Calculated properties

Task: estimate the HSE06 hybrid DFT result for interstitial O near the a-HfO2/a-InGa3Zn2O8 interface (3.1 Å from interface 1 in a-HfO2, coordinated by 1 Hf and 2 O in the +2 charge state and by 4 Hf in the -2 charge state) (remark: one site in one model; a metastable level; includes a wider rearrangement of the stack; the defect moves or rebonds away from this site; not converged with the cell's size; its depth differs with its charge; this method missed its lab check).
Answer: ε_vert(-1→-2) − E_VBM(a-InGa3Zn2O8) 3.51 eV, E(q = -2, geometry of q = -1) − E(q = -2, relaxed geometry) 1.55 eV, ε_vert(-2→-1) − E_VBM(a-InGa3Zn2O8) 0.66 eV, E(q = -1, geometry of q = -2) − E(q = -1, relaxed geometry) 1.29 eV and configuration-coordinate difference ΔQ between the -1 and -2 charge states 4.9 amu^½ Å